Calculated properties

compound, system, functional, remark, energy of the crystal that it was cut from relative to the bulk monoclinic (P21/c) phase [meV per cation]
a free-standing (010) film of 2 cation layers cut from antipolar orthorhombic (Pbca) ZrO2, "indexed on a 10.1 × 5.3 × 5.1 Å cell, bare", LDA on r2SCAN+rVV10 geometries, not checked against measurements, 26.4
"freestanding (100)-oriented HfO₂ thin film 3 cation layers thick, cut from the ferroelectric orthorhombic Pca2_1 phase", "polar axis c, bare", LDA on r2SCAN+rVV10 geometries, not checked against measurements, 48.6
freestanding (110)-oriented tetragonal Hf₀.₅Zr₀.₅O₂ (P42/nmc) thin film with a thickness of 6 cation layers, "indexed on a 3.6 × 3.6 × 5.2 Å cell, Hf and Zr in alternate planes, with 2 × (O replaced by NH) on each face per 26 Å² cell", r2SCAN+rVV10, not checked against measurements, 94.9